First-principles data

According to r2SCAN, ScPdGe (space group P-62m) has a mean atomic volume of 17.1 Å^3/atom.
According to r2SCAN, Ca<sub>3</sub>MnN<sub>3</sub> (space group P6<sub>3</sub>/m) has a ⟨V<sub>Bader</sub>⟩(Ca) of 13.4 Å³, a ⟨V<sub>Bader</sub>⟩(Mn) of 14.7 Å³ and a ⟨V<sub>Bader</sub>⟩(N) of 18.8 Å³.
At the r2SCAN level, Ti<sub>2</sub>MnCo<sub>3</sub> (space group Cmmm) shows a nearest-neighbour Ti–Co distance of 2.52 angstrom and a nearest-neighbour Mn–Co distance of 2.55 angstrom.
According to r2SCAN, Mg5GaSn4 (space group P4/mmm) has a total DOS at the Fermi energy calculated with SOC of 0.40 per eV per atom.
According to r2SCAN, Ba3Lu4O9 (space group R32) has a ΔE(VB1–VB2) of 0.00 eV.
According to r2SCAN, CuMg<sub>5</sub>O<sub>6</sub> (space group C2/m) has an average copper spin moment with its induced spin polarisation included of 1 μ_B.
At the r²SCAN+rVV10 level, CuP<sub>15</sub> (space group P-1) shows an effective mass m<sub>n</sub>* for electrons 17° away from [110] of 0.91 m_0, an effective mass m<sub>n</sub>* for electrons 20° away from [1−10] of 1.2 m_0 and a conduction-band effective mass at 2° from the c axis of 1.4 m_0.
At the r²SCAN+rVV10 level, Y<sub>6</sub>Te<sub>5</sub>Se (space group C2/m) shows a D(E<sub>F</sub>) of 0.29 per eV per atom.